1. hexagonal titanium (P63/mmc, No. 194), Cl hopping between interstitial positions, highest-lying saddle configuration for diffusion in 3D, chlorine neighboured by 6 Ti, host titanium dislodged from lattice sites: r²SCAN Bader charge on Cl -1.28 e, chlorine atomic volume V from Bader partitioning 17.6 Å3
2. polar orthorhombic (Pca21) ZrO2 with Be on 3.12% of the cation sites and compensating vacancies on 1.56% of the O sites, (001) film at -2% biaxial strain, one quasi-random Zr31BeO63 cell, uniform polarization reversal through the tetragonal structure: r2SCAN+rVV10 (remark: not checked against measurements; the path passes a structure below both polar states) polarization switching barrier 21.3 meV per formula unit